{"formula": "(100)-oriented AsSr surface", "sg": "Immm", "case": "13.7 Å film", "xc": "HISS", "theoretical VBM–CBM gap [eV]": 0.7}